First-principles data

Calculations on CTe2 in Cmce with rVV10 (remark: without LO-TO splitting) yield a highest-frequency Γ mode without LO–TO splitting of 1025 cm-1.
With DFT-r2SCAN, we obtain for ZrAl2O5 in Cmcm (remark: without LO-TO splitting) a highest-frequency Γ mode without LO–TO splitting of 857 cm-1.
With MACE-MPA-0 (machine-learned potential), we obtain for Li2RbCsTe2 in P4mm (remark: without LO-TO splitting) a highest-frequency Γ mode without LO–TO splitting of 286 cm-1.
With rVV10, we obtain for C6H15N3O7 in P21 (remark: without LO-TO splitting) a highest-frequency Γ mode without LO–TO splitting of 3307 cm-1.
Calculations on Bi2AlS4Cl in C2/m with PET-OMAD-S (machine-learned potential) (remark: without LO-TO splitting) yield a highest-frequency Γ mode without LO–TO splitting of 365 cm-1.
Calculations on Cd7STe6 in R3m with PET-OMAD-S (machine-learned potential) (remark: without LO-TO splitting) yield a highest-frequency Γ mode without LO–TO splitting of 264 cm-1.
With PET-OMat-S (machine-learned potential), we obtain for Pb2GeTe4 in P21/m (remark: without LO-TO splitting) a highest-frequency Γ mode without LO–TO splitting of 221 cm-1.
Calculations on AuAgIr8 in P2/m with DFT-HSE06 (remark: without LO-TO splitting) yield a highest-frequency Γ mode without LO–TO splitting of 234 cm-1.
Calculations on HgFe5 in Cmmm with MACE-MPA-0 (machine-learned potential) (remark: without LO-TO splitting) yield a highest-frequency Γ mode without LO–TO splitting of 274 cm-1.
Calculations on Fe3PtNi2 in P3m1 with SevenNet-l3i5 (machine-learned potential) (remark: without LO-TO splitting) yield a highest-frequency Γ mode without LO–TO splitting of 421 cm-1.
Calculations on PdNiPt2Se8 in P-1 with rVV10 (remark: without LO-TO splitting) yield a highest-frequency Γ mode without LO–TO splitting of 231 cm-1.
Calculations on Zn3NiGd2 in Pmm2 with MACE-MPA-0 (machine-learned potential) (remark: without LO-TO splitting) yield a highest-frequency Γ mode without LO–TO splitting of 177 cm-1.